## gaseous WO, name: tungsten monoxide
binary-encounter-Bethe (BEB) theory on Hartree-Fock orbitals with an ωB97M-V threshold results
remark: not checked against measurements; Hartree-Fock's electronic state may differ from DFT's; a ground state's spin is unsure
total electron-impact ionization cross section at 10 eV: 0.419 Å²
total electron-impact ionization cross section at 12 eV: 0.988 Å²
total electron-impact ionization cross section at 15 eV: 1.89 Å²
total electron-impact ionization cross section at 20 eV: 3.36 Å²
total electron-impact ionization cross section at 30 eV: 5.08 Å²
total electron-impact ionization cross section at 50 eV: 6.20 Å²

## gaseous WH5, name: tungsten pentahydride
binary-encounter-Bethe (BEB) theory on Hartree-Fock orbitals with an ωB97M-V threshold results
remark: not checked against measurements; Hartree-Fock's electronic state may differ from DFT's
total electron-impact ionization cross section at 10 eV: 0.0949 Å²
total electron-impact ionization cross section at 12 eV: 0.271 Å²
total electron-impact ionization cross section at 15 eV: 1.35 Å²
total electron-impact ionization cross section at 20 eV: 3.45 Å²
total electron-impact ionization cross section at 30 eV: 5.93 Å²
total electron-impact ionization cross section at 50 eV: 7.44 Å²

## gaseous SnHMe, name: hydrido(methyl)tin
binary-encounter-Bethe (BEB) theory on Hartree-Fock orbitals with an ωB97M-V threshold results
remark: not checked against measurements
total electron-impact ionization cross section at 10 eV: 0.531 Å²
total electron-impact ionization cross section at 12 eV: 1.34 Å²
total electron-impact ionization cross section at 15 eV: 2.50 Å²
total electron-impact ionization cross section at 20 eV: 4.55 Å²
total electron-impact ionization cross section at 30 eV: 6.90 Å²
total electron-impact ionization cross section at 50 eV: 8.20 Å²

## gaseous SnH(OMe), name: hydrido(methoxo)tin
binary-encounter-Bethe (BEB) theory on Hartree-Fock orbitals with an ωB97M-V threshold results
remark: not checked against measurements
total electron-impact ionization cross section at 10 eV: 0.249 Å²
total electron-impact ionization cross section at 12 eV: 0.836 Å²
total electron-impact ionization cross section at 15 eV: 1.98 Å²
total electron-impact ionization cross section at 20 eV: 3.97 Å²
total electron-impact ionization cross section at 30 eV: 6.66 Å²
total electron-impact ionization cross section at 50 eV: 8.58 Å²

## gaseous GaMe3(SMe2), name: (dimethyl sulfide)trimethylgallium
binary-encounter-Bethe (BEB) theory on Hartree-Fock orbitals with an ωB97M-V threshold results
remark: not checked against measurements
total electron-impact ionization cross section at 10 eV: 0.391 Å²
total electron-impact ionization cross section at 12 eV: 1.32 Å²
total electron-impact ionization cross section at 15 eV: 3.26 Å²
total electron-impact ionization cross section at 20 eV: 8.16 Å²
total electron-impact ionization cross section at 30 eV: 15.1 Å²
total electron-impact ionization cross section at 50 eV: 20.7 Å²

## gaseous IrI4, name: iridium tetraiodide
binary-encounter-Bethe (BEB) theory on Hartree-Fock orbitals with an ωB97M-V threshold results
remark: not checked against measurements; its ionization threshold is unsure; Hartree-Fock's electronic state may differ from DFT's
total electron-impact ionization cross section at 10 eV: 0.238 Å²
total electron-impact ionization cross section at 12 eV: 2.33 Å²
total electron-impact ionization cross section at 15 eV: 6.62 Å²
total electron-impact ionization cross section at 20 eV: 12.9 Å²
total electron-impact ionization cross section at 30 eV: 19.9 Å²
total electron-impact ionization cross section at 50 eV: 24.3 Å²

## gaseous GeMe(SiH3), name: methyl(silyl)germanium
binary-encounter-Bethe (BEB) theory on Hartree-Fock orbitals with an ωB97M-V threshold results
remark: not checked against measurements
total electron-impact ionization cross section at 10 eV: 0.617 Å²
total electron-impact ionization cross section at 12 eV: 1.48 Å²
total electron-impact ionization cross section at 15 eV: 3.05 Å²
total electron-impact ionization cross section at 20 eV: 5.89 Å²
total electron-impact ionization cross section at 30 eV: 9.49 Å²
total electron-impact ionization cross section at 50 eV: 11.6 Å²

## gaseous Zn(SH), name: (sulfanyl)zinc
binary-encounter-Bethe (BEB) theory on Hartree-Fock orbitals with an ωB97M-V threshold results
remark: not checked against measurements
total electron-impact ionization cross section at 10 eV: 0.340 Å²
total electron-impact ionization cross section at 12 eV: 1.09 Å²
total electron-impact ionization cross section at 15 eV: 2.35 Å²
total electron-impact ionization cross section at 20 eV: 4.09 Å²
total electron-impact ionization cross section at 30 eV: 6.06 Å²
total electron-impact ionization cross section at 50 eV: 7.35 Å²

## gaseous WClBr3, name: tribromochlorotungsten
binary-encounter-Bethe (BEB) theory on Hartree-Fock orbitals with an ωB97M-V threshold results
remark: not checked against measurements; Hartree-Fock's electronic state may differ from DFT's
total electron-impact ionization cross section at 10 eV: 0.346 Å²
total electron-impact ionization cross section at 12 eV: 0.786 Å²
total electron-impact ionization cross section at 15 eV: 3.05 Å²
total electron-impact ionization cross section at 20 eV: 7.93 Å²
total electron-impact ionization cross section at 30 eV: 13.8 Å²
total electron-impact ionization cross section at 50 eV: 18.0 Å²

## gaseous CrBr, name: chromium monobromide
binary-encounter-Bethe (BEB) theory on Hartree-Fock orbitals with an ωB97M-V threshold results
remark: not checked against measurements; Hartree-Fock's electronic state may differ from DFT's
total electron-impact ionization cross section at 10 eV: 0.248 Å²
total electron-impact ionization cross section at 12 eV: 1.04 Å²
total electron-impact ionization cross section at 15 eV: 2.59 Å²
total electron-impact ionization cross section at 20 eV: 4.61 Å²
total electron-impact ionization cross section at 30 eV: 6.77 Å²
total electron-impact ionization cross section at 50 eV: 8.06 Å²

## gaseous Ni(acac)2, name: bis(acetylacetonato)nickel
binary-encounter-Bethe (BEB) theory on Hartree-Fock orbitals with an ωB97M-V threshold results
remark: not checked against measurements; its ionization threshold is unsure; Hartree-Fock's electronic state may differ from DFT's; a ground state's spin is unsure; spin-contaminated
total electron-impact ionization cross section at 10 eV: 0.498 Å²
total electron-impact ionization cross section at 12 eV: 1.25 Å²
total electron-impact ionization cross section at 15 eV: 2.98 Å²
total electron-impact ionization cross section at 20 eV: 8.16 Å²
total electron-impact ionization cross section at 30 eV: 17.0 Å²
total electron-impact ionization cross section at 50 eV: 25.7 Å²

## gaseous GaMeI2, name: diiodo(methyl)gallium
binary-encounter-Bethe (BEB) theory on Hartree-Fock orbitals with an ωB97M-V threshold results
remark: not checked against measurements
total electron-impact ionization cross section at 10 eV: 0.151 Å²
total electron-impact ionization cross section at 12 eV: 1.54 Å²
total electron-impact ionization cross section at 15 eV: 4.33 Å²
total electron-impact ionization cross section at 20 eV: 8.35 Å²
total electron-impact ionization cross section at 30 eV: 12.9 Å²
total electron-impact ionization cross section at 50 eV: 15.8 Å²

## gaseous SeCl(OMe), name: chloro(methoxo)selenium
binary-encounter-Bethe (BEB) theory on Hartree-Fock orbitals with an ωB97M-V threshold results
remark: not checked against measurements
total electron-impact ionization cross section at 10 eV: 0.200 Å²
total electron-impact ionization cross section at 12 eV: 0.614 Å²
total electron-impact ionization cross section at 15 eV: 1.67 Å²
total electron-impact ionization cross section at 20 eV: 4.02 Å²
total electron-impact ionization cross section at 30 eV: 7.45 Å²
total electron-impact ionization cross section at 50 eV: 10.3 Å²

## gaseous TiCp2Me2, name: bis(cyclopentadienyl)dimethyltitanium
binary-encounter-Bethe (BEB) theory on Hartree-Fock orbitals with an ωB97M-V threshold results
remark: not checked against measurements; Hartree-Fock's electronic state may differ from DFT's
total electron-impact ionization cross section at 10 eV: 0.602 Å²
total electron-impact ionization cross section at 12 eV: 2.38 Å²
total electron-impact ionization cross section at 15 eV: 5.19 Å²
total electron-impact ionization cross section at 20 eV: 11.7 Å²
total electron-impact ionization cross section at 30 eV: 21.3 Å²
total electron-impact ionization cross section at 50 eV: 29.3 Å²

## gaseous Mo(O)MeCl, name: chloro(methyl)oxomolybdenum
binary-encounter-Bethe (BEB) theory on Hartree-Fock orbitals with an ωB97M-V threshold results
remark: not checked against measurements; Hartree-Fock's electronic state may differ from DFT's
total electron-impact ionization cross section at 10 eV: 0.0561 Å²
total electron-impact ionization cross section at 12 eV: 0.241 Å²
total electron-impact ionization cross section at 15 eV: 1.22 Å²
total electron-impact ionization cross section at 20 eV: 3.83 Å²
total electron-impact ionization cross section at 30 eV: 7.46 Å²
total electron-impact ionization cross section at 50 eV: 10.5 Å²

## gaseous ZnMe(NHMe), name: methyl(methylamido)zinc
binary-encounter-Bethe (BEB) theory on Hartree-Fock orbitals with an ωB97M-V threshold results
remark: not checked against measurements
total electron-impact ionization cross section at 10 eV: 0.355 Å²
total electron-impact ionization cross section at 12 eV: 0.851 Å²
total electron-impact ionization cross section at 15 eV: 1.86 Å²
total electron-impact ionization cross section at 20 eV: 4.22 Å²
total electron-impact ionization cross section at 30 eV: 7.63 Å²
total electron-impact ionization cross section at 50 eV: 10.6 Å²